orthorhombic As1 Pd1 V1 (space group Pnma) by r2SCAN → density 8.32 g/cm³, energy above competing phases 58 meV/atom, cohesive energy 4.33 eV/atom, states at Fermi level 0.27 per eV per atom
hexagonal Ag3 Ba1 Pd2 (space group P6/mmm) by r2SCAN → density 8.87 g/cm³, energy above competing phases -6 meV/atom, cohesive energy 3.47 eV/atom, states at Fermi level 0.28 per eV per atom